DFT results

r2SCAN meta-GGA gives MgHf₂O₅ (001) (Cmcm) (10.4 Å film) a surface energy of 1.93 J m⁻².

DFT (PBEsol) predicts that Ir₆Zn₅Ge (Cmmm) (remark: without LO-TO splitting) has a highest optical phonon frequency at Γ of 254 cm-1.

r2SCAN meta-GGA predicts that Pb at the Sn position in a sheet of SnPt₂Se₆ (1 in 4) has a substitutional energy of 0.90 eV.

HSE06 hybrid DFT gives TaWMo₃ (I4mm) a formation enthalpy of -0.14 eV/atom.

r2SCAN meta-GGA gives a neutral N vacancy in Zr₅Ge₃N (P6₃/mcm) (36-atom cell, from the pure elements) an energy of formation of 3.25 eV.

DFT-LDA predicts that neutral Si on the Ge site in SiGe (P4₁22) (64-atom cell, Si-rich) (remark: doubtful: it includes the strain energy of another functional's geometry) has an energy of formation of 0.05 eV.

HSE03 predicts that Sr₇CaRu₄Ga₄ (R3m) has a D(E) averaged from about 0.4 eV below to about 0.4 eV above EF of 0.603 states/eV per atom and a ΔE_mix vs. R3m Sr₂RuGa and R3m Ca₂RuGa of 0.441 meV/atom.

rVV10 gives a neutral Mn vacancy in MnVSe3 (Pm) (30-atom cell, from the pure elements) (remark: doubtful: the cells may be in different spin or electronic states, so their differences needn't come from the stated change) an energy of formation of 0.86 eV.

evGW0@r2SCAN gives Tl5Te2Br (I4/mcm) a calculated largest spacing between adjacent energy levels near the Fermi level of 0.530 eV and a calculated electronic gap between occupied and empty levels of 0.530 eV.

r2SCAN meta-GGA predicts that Pt at the Ni position in NiIn₂Te₄ (I4̄) (1 in 5) has a D(E) averaged from about 0.4 eV below to about 0.4 eV above EF of 0.715 states/eV per atom.

HSE06 hybrid DFT predicts that Nb substituting for Ti (14-fold site) in Ti2Sn (P63/mmc) (1 in 24) has a substitutional energy of 0.14 eV.

r2SCAN meta-GGA gives the (101̄1) face of titanium (Ti) (P6/mmm) (6.8 Å film) a mean nearest-neighbor separation of 2.659 Å, a distance between the top and bottom atomic planes of the slab of 5.342 Å and a separation of the closest pair of atoms of 2.629 Å.

PET-OMat-S (machine-learned potential) gives the (100) surface of LiAuS2 (C2/m) (16.8 Å film) a surface energy of 0.15 J m⁻².

DFT (PBEsol) predicts that Ge4SnSiN8 (R3m) has an elastic stiffness coefficient c33 of 496.5 GPa, an elastic stiffness coefficient c44 of 148.7 GPa, a frequency of the highest optical mode at Γ in the computed cell of 826.1 cm-1, a ΔE_mix vs. R3m Ge₂SiN₄ and R3m Ge₂SnN₄ of 55.19 meV/atom, a Poisson's ratio (Voigt–Reuss–Hill average) of 0.215 and an empirically estimated Vickers hardness of 24.48 GPa.

DFT (PBEsol) predicts that Te at the Ge position in ilmenite-type zinc metagermanate (1 in 8) has a substitutional energy of 3.69 eV.

r2SCAN+rVV10 predicts that an atomically thin sheet of ScSbSe₃ (R3m) (1 layer) has a formation enthalpy of -1.04 eV/atom.

DFT (PBEsol) predicts that Au substituting for Pd (14-fold site) in Pd3B (Pnma) (1 in 24) has a D(E) averaged from about 0.4 eV below to about 0.4 eV above EF of 0.380 states/eV per atom.

DD-r2SCANH gives Na2LaBiTe4 (P2/m) a calculated largest spacing between adjacent energy levels near the Fermi level of 2.082 eV and a calculated electronic gap between occupied and empty levels of 2.082 eV.

HSE06 hybrid DFT predicts that Bi at the Sn position (next to 3 Ni and 3 Pd) in PdAuNiSn₂ (P3m1) (1 in 12) has a substitutional energy of 0.86 eV.

DFT (PBEsol) gives RbGeF₂Cl (010) (P2₁/m) (12.0 Å film) a calculated E_gap of 3.17 eV.

HISS gives Zr₂InAl (110) (P4/mmm) (4.3 Å film) a D(E) averaged from about 0.2 eV below to about 0.2 eV above EF of 1.303 states/eV per atom.

HSE06 hybrid DFT predicts that FeCo₄Ni₈ (100) (C2/m) (3.9 Å film) has a D(E) averaged from about 0.2 eV below to about 0.2 eV above EF of 0.205 states/eV per atom, a near-EF spin polarization of 12.70 % and a maximum spin magnetic moment on a single atom of 3.155 μB.

DFT-LDA gives the (100) surface of Mg3Au2Zn2 (Cmmm) (10.1 Å film) (remark: doubtful) a D(E) averaged from about 0.2 eV below to about 0.2 eV above EF of 0.330 states/eV per atom.

DFT (PBEsol) gives HgZnS2 (Pna21) an atomic volume of 22.0 A^3/atom.